{"formula": "Ta8SbSe", "sg": "P42/mmc", "xc": "DFT-r2SCAN", "ρ [g/cm3]": 15.31, "signed distance to the hull of all other phases (positive above) [meV/atom]": 180, "E_coh [eV per atom]": 6.95, "D(EF) [per eV per atom]": 0.38}
{"formula": "K4Tl2PbHg8CdS16", "sg": "F222", "xc": "DFT-r2SCAN", "ρ [g/cm3]": 5.51, "signed distance to the hull of all other phases (positive above) [meV/atom]": 31, "E_coh [eV per atom]": 2.48}
{"formula": "ScSe", "sg": "R3m", "xc": "DFT-r2SCAN", "ρ [g/cm3]": 5.03, "signed distance to the hull of all other phases (positive above) [meV/atom]": 39, "E_coh [eV per atom]": 5.07, "D(EF) [per eV per atom]": 0.28}
{"formula": "BaBi4Te4", "sg": "P-3m1", "xc": "r2SCAN+rVV10", "ρ [g/cm3]": 7.46, "signed distance to the hull of all other phases (positive above) [meV/atom]": 57, "E_coh [eV per atom]": 3.04, "D(EF) [per eV per atom]": 0.03}
{"formula": "Mo2Re3O2N8H5", "sg": "Cm", "xc": "r2SCAN+rVV10", "ρ [g/cm3]": 8.20, "signed distance to the hull of all other phases (positive above) [meV/atom]": 22, "E_coh [eV per atom]": 5.17}
{"formula": "K2CaF4", "sg": "I4/mmm", "xc": "DFT-r2SCAN", "ρ [g/cm3]": 2.51, "signed distance to the hull of all other phases (positive above) [meV/atom]": 36, "E_coh [eV per atom]": 4.50}
{"formula": "NdCu4P2", "sg": "R-3m", "xc": "DFT-r2SCAN", "ρ [g/cm3]": 7.35, "signed distance to the hull of all other phases (positive above) [meV/atom]": 32, "D(EF) [per eV per atom]": 0.18}
{"formula": "Th2AlC", "sg": "Pmma", "case": "non-spin-polarized", "xc": "DFT-r2SCAN", "ρ [g/cm3]": 8.73, "E_coh [eV per atom]": 6.06, "D(EF) [per eV per atom]": 0.656}
{"formula": "NaNi2CoO4", "sg": "Cmmm", "xc": "r2SCAN+U+rVV10", "ρ [g/cm3]": 6.03, "signed distance to the hull of all other phases (positive above) [meV/atom]": 4}
{"formula": "Hf7RuO16", "sg": "P1", "xc": "DFT-r2SCAN", "ρ [g/cm3]": 9.97, "signed distance to the hull of all other phases (positive above) [meV/atom]": 77, "E_coh [eV per atom]": 7.41}
{"formula": "La2SnSb2Te3", "sg": "P4/nmm", "xc": "DFT-PBEsol", "ρ [g/cm3]": 7.04, "signed distance to the hull of all other phases (positive above) [meV/atom]": 2, "D(EF) [per eV per atom]": 0.28}
{"formula": "Fe2SiN3", "sg": "Cmc21", "xc": "DFT-r2SCAN", "ρ [g/cm3]": 4.74, "signed distance to the hull of all other phases (positive above) [meV/atom]": 62, "E_coh [eV per atom]": 5.25, "D(EF) [per eV per atom]": 0.23}